We ran HSE06@PBE on orthorhombic Ge1 Hf1 O8 Si1 Sn1 [Imm2, No. 44] and found that its calculated lowest direct band-gap energy E_dir is 3.800 eV. When InGaPSb [Pmm2] (-1.6% biaxial strain in the (001) plane) is calculated with CHGNet 0.3.0 (machine-learned potential) (remark: doubtful: it relaxed to a cell whose proportions differ from the given one's by over 8%; without LO-TO splitting), the highest-frequency Γ mode without LO–TO splitting is 216 cm^-1. We ran PBE+SOC on NaCl-type hafnium(IV) carbide (-1% equibiaxial strain in (001)) and found that its density of states within about 0.2 eV of the Fermi energy is 0.132 states/eV per atom. When monoclinic Al7 As3 Sb4 [Cm, No. 8] is calculated with r²SCAN, the me* is 0.36 mₑ. We ran PBEsol on orthorhombic Al2 Br1 Cl5 Cs1 Rb1 [Imm2, No. 44] and found that its heat of formation is -1.53 eV/atom. We ran LDA on orthorhombic Co5 Fe1 Mn1 Pt1 [Pmmm, No. 47] (uniaxially strained by -2.4% along [001]) and found that its density of states within about 0.2 eV of the Fermi energy is 1.792 states/eV per atom, its DOS spin polarization near EF is 23.55 % and its maximum site-projected spin moment is 2.351 Bohr magnetons. When hexagonal caesium magnesium bromide (CsMgBr3) [P63/mmc, No. 194] (cell parameters taken from CsCdBr3) is calculated with r²SCAN, the frequency of the lowest Γ-point optical mode (negative values denote imaginary frequencies) is 17.54 cm^-1, the average ε∞ is 2.806, the n∞ (orientational average) is 1.675 and the ne − no is 0.024. We ran SCAN on monoclinic O6 Ti3 V1 [Pm, No. 6] (remark: doubtful: it includes the strain energy of another functional's geometry) and found that its heat of formation is -3.00 eV/atom. When tetragonal Cu1 O2 S1 V1 [P4/mmm, No. 123] (cell parameters taken from CdVO2S) is calculated with PBE, the nearest-neighbor distance averaged over all atoms is 2.161 Å and the mean distance between the copper site and the 4 closest atoms is 2.637 Å. When a sheet of indium(II) sulfide (InS) (-1.5% in-plane uniaxial strain perpendicular to the shortest lattice vector) is calculated with TPSS, the EA is 4.24 eV. We ran PBEsol on orthorhombic Co11 Rh1 [Pmm2, No. 25] (+1.5% equibiaxial strain in (100)) and found that its magnetic moment is 1.52 μB per atom. As measured, ZnS (β, zincblende, F-43m) has a band gap of 3.84 eV. We ran HSE06+D3(BJ)-ATM on 10H-zinc monosulfide and found that its calculated E_gap is 3.26 eV.